First-principles data

DFT-r2SCAN run on Ti4Si3As5 (space group P-42m, no. 111) finished: crystallographic density Dx = 5.66 g/cm³, E_compound − E_competing phases = 55 meV atom⁻¹, E_coh = 4.60 eV per atom, DOS(EF) = 0.30 per eV per atom
r²SCAN+rVV10 run on Si9C9F (space group P3m1) finished: total magnetic moment per atom = 0.00 μB per atom
DFT-r2SCAN run on Sr2BN2Cl (space group Pnma) finished: crystallographic density Dx = 3.46 g/cm³, E_compound − E_competing phases = -33 meV atom⁻¹, E_coh = 5.15 eV per atom [experimental value: Sr2BN2Cl (orthorhombic): density = 3.48 g/cm³ (X-ray density)]
HSEsol run on LiBeGa4SbAs4 (space group I-4) finished: volume per atom = 20.8 Å3/atom